{"compound": "(100)-oriented Zr4CAs4 surface", "space_group": "I4/mmm", "system": "9.3 Å slab", "method": "SevenNet-0 (machine-learned potential)", "surface energy [J/m2]": 0.6}
{"compound": "(110)-oriented MnFeNi2 surface", "space_group": "Pmmm", "system": "6.0 Å slab", "method": "SevenNet-0 (machine-learned potential)", "remark": "not the ground state", "surface energy [J/m2]": 1.5}
{"compound": "(111)-oriented fcc copper surface", "system": "12.6 Å slab", "experiment": "Cu (Fm-3m): mean surface energy 1.67 J/m²", "method": "LDA", "remark": "doubtful: it includes the strain energy of another functional's geometry", "surface energy [J/m2]": 1.8}
{"compound": "(100)-oriented sodium iron arsenide surface", "space_group": "P4/nmm", "system": "3.9 Å slab", "method": "r2SCAN", "remark": "doubtful: it includes the strain energy of another functional's geometry", "surface energy [J/m2]": 1.1}
{"compound": "TiIrSi2", "space_group": "P21/m", "system": "(010) surface, 8.0 Å film", "method": "LDA", "remark": "doubtful: it includes the strain energy of another functional's geometry", "surface energy [J/m2]": 1.7}
{"compound": "BaCaF4", "space_group": "R-3m", "system": "(11-20) surface, 8.4 Å film", "method": "CHGNet 0.3.0 (machine-learned potential)", "surface energy [J/m2]": 0.3}
{"compound": "(110)-oriented orthorhombic tin monosulfide surface", "space_group": "Pnma", "system": "7.6 Å slab", "method": "PBE", "surface energy [J/m2]": 0.3}
{"compound": "(100)-oriented CaGa surface", "space_group": "Cmcm", "system": "3.9 Å slab", "method": "PBE", "remark": "doubtful: it includes the strain energy of another functional's geometry", "surface energy [J/m2]": 0.7}
{"compound": "(001)-oriented high-temperature barium germanate surface", "system": "12.8 Å slab", "method": "LAK", "remark": "doubtful: it includes the strain energy of another functional's geometry", "surface energy [J/m2]": 0.5}
{"compound": "GaAl3PAs3", "space_group": "Cm", "system": "(010) surface, 10.0 Å film", "method": "PET-OMAD-S (machine-learned potential)", "surface energy [J/m2]": 0.8}
{"compound": "NaHg", "space_group": "Cmcm", "system": "(001) surface, 8.0 Å film", "method": "SevenNet-0 (machine-learned potential)", "remark": "doubtful", "surface energy [J/m2]": 0.2}
{"compound": "PdNiSi", "space_group": "P-62m", "system": "(10-10) surface, 10.6 Å film", "method": "PBEsol", "surface energy [J/m2]": 2.1}
{"compound": "(100)-oriented beta-Sn-type indium antimonide surface", "system": "11.9 Å slab", "method": "PET-OMat-S (machine-learned potential)", "surface energy [J/m2]": 0.2}
{"compound": "(001)-oriented Ni3Sn4 surface", "space_group": "C2/m", "system": "5.1 Å slab", "method": "PBE", "surface energy [J/m2]": 0.8}
{"compound": "(010)-oriented ordered Ga0.4Al0.6Sb surface", "space_group": "Cm", "system": "4.4 Å slab", "method": "PET-OMat-S (machine-learned potential)", "surface energy [J/m2]": 0.4}
{"compound": "WC-type NbN", "space_group": "P-6m2", "system": "(11-20) surface, 4.4 Å film", "method": "LDA", "remark": "doubtful: it includes the strain energy of another functional's geometry", "surface energy [J/m2]": 3.7}